crystal; symmetry; case; theory; remark; result
monoclinic HfO2(010) between W(110) electrodes; -; "O atom (bonded to 4 Hf at 2.12 to 2.29 Å; 4.0 Å from the defect's centre; 4.1 Å into the monoclinic HfO2(010) from the electrode's outer plane) at N on O's site (1.5 Å outside the electrode's outer plane) in a stack"; r2SCAN ΔSCF; "atoms' shifts narrowly missed their lab check; one small model of the interface; atoms move off their sites"; O 1s chemical shift relative to the same atom in the absence of the defect -0.09 eV
silicon-I; -; defect pair of substitutional Zn and Cr in an interstitial position (Zn_Si–Cr_i), charge +1, spin 3/2, about C3v symmetry, nucleus: Si with 4 Si at 2.36 to 2.40 Å and 1 Cr at 2.87 Å, 2.87 Å from the atom with the most spin, mean of 3 alike; PBEsol on HSE06 geometries; may be spin-contaminated; spin-up minus spin-down electron count in the atom's Voronoi cell 0.036 electrons
clean tantalum (110) surface; -; ordered monolayer of the carboxylic acid C12H24O3 (R-COOH → RCOO* + ½ H2, R = 11-hydroxyundecyl), coverage 3.72 molecules nm⁻², 2 per surface cell; r2SCAN+rVV10 on rev-vdW-DF2 geometries; not checked against measurements; work function of the bare surface 5.01 eV
the reaction SiH2I2* → SiHI2* + H* on Si-terminated Mo3Si(110) precovered with 8.9 Cl per nm²; -; 1.35 nm² cell; RPBE//rev-vdW-DF2; "the barrier may be too high, as the path starts above the reactants' lowest state; the surface itself rearranges; the layer rearranges into a higher form than its reference, and a lower one may exist; it binds differently on the clean surface"; transition-state energy relative to that on the clean surface, both referenced to the gas phase 4.89 eV
interstitial W in a-SiOₓ with stoichiometry parameter x = 1.5; -; energetically preferred site of each cell, arithmetic mean over cells; r2SCAN; "not checked against measurements; the glass is a bond-switching model; inside a band"; (1+/2+) level relative to the valence band maximum -0.01 eV
wurtzite ZnO; P63mc; interstitial Na, charge +1, no free-carrier scattering, 1e20 defects/cm³; r2SCAN + T-matrix and Boltzmann transport; "this method missed its lab check on dopants that give free carriers; the defect's scattering is probably a little low; the longest shear waves are probably too slow"; "average phonon-defect scattering rate at 0.5 THz due to force-constant changes only 0.045 ns⁻¹; average phonon-defect scattering rate at 1 THz due to force-constant changes only 0.59 ns⁻¹"
the head-to-tail 90° domain wall on (011) in polar orthorhombic (Pca21) Hf0.5Zr0.5O2; -; a twin that exchanges b and c, by the operation (a,c,-b), cations ordered in planes that alternate along a; LDA on r2SCAN+rVV10 geometries; not checked against measurements; "γDW 588.5 mJ/m²; Eb for whole-wall migration by one step, oxygen staying within its cation tetrahedron 95.9 mJ/m²"
dissociation of adsorbed HCOOH into HCOO* and H* on Rh(211) bearing 1.7 hexafluoroacetylacetonate per nm²; -; 1.78 nm² cell, hfac: hexafluoroacetylacetonate; optB88-vdW//rev-vdW-DF2; "the same calculation in rev-vdW-DF2 missed its lab check on clean surfaces' barriers; the layer has a lower arrangement that the search missed; the search may have missed a lower arrangement of the layer; the clean surface's cell may differ in width"; transition-state energy relative to that on the clean surface, both referenced to the gas phase 0.02 eV
HZO; Pc; defect pair of C incorporated on the O sublattice and F incorporated on the O sublattice (CO–FO), polar orthorhombic phase, Hf and Zr in alternate (001) planes, charge 0, spin 1/2, on the O site with 1 Hf and 2 Zr at a mean 2.11 Å and the O site with 2 Hf and 2 Zr at a mean 2.19 Å, about C1 symmetry, nucleus: Zr with 6 O at 2.04 to 2.32 Å and 1 C at 2.22 Å, 2.22 Å from the atom with the most spin; DD-PBE0 on HSE06 geometries; this charge is never the stable one; "⁹¹Zr nuclear quadrupole coupling constant (NQCC) -20.3 MHz; spin-up minus spin-down electron count in the atom's Voronoi cell 0.060 electrons"
interstitial Sb atom in a-SiC:H with 42% H; -; q = +1, average of the lowest-energy sites of the cells; r2SCAN; the glass is a bond-switching model; total magnetization 0.0 μ_B
rutile germanium oxide; -; migration of the Hf_Ge–V_Ge pair, path: the lowest for long-range travel along one line, charge -4; r2SCAN; "a rival form or path lies close; not checked against measurements"; "lowest eigenvalue of the saddle-point elastic dipole tensor relative to the orientation-averaged ground state (positive for lattice expansion) -9.5 eV; second-largest eigenvalue of the migration dipole tensor P_sad − ⟨Pgs⟩, ground state averaged over its orientations, positive sign for dilation -1.7 eV; highest principal value of the activation elastic dipole tensor (saddle point minus orientation-averaged ground state, positive for expansion) 24.8 eV"
wurtzite gallium(III) nitride; P6_3mc; Ru incorporated on the Ga sublattice (RuGa), charge -1, spin 2, about Cs symmetry, nucleus: Ru with 4 N at 2.13 to 2.16 Å, part of the defect and with the most spin; HSE06; "transition-metal guests' couplings missed their lab check; the ground state is unsure; the orbital term is left out, and may be large"; "principal ¹⁰¹Ru hyperfine coupling constant of smallest magnitude 46.4 MHz; intermediate-magnitude principal value of the ¹⁰¹Ru hyperfine tensor 72.6 MHz; ¹⁰¹Ru A-tensor eigenvalue with the largest absolute value 72.9 MHz; core-polarization contribution to the ¹⁰¹Ru Fermi-contact hyperfine term 18.1 MHz"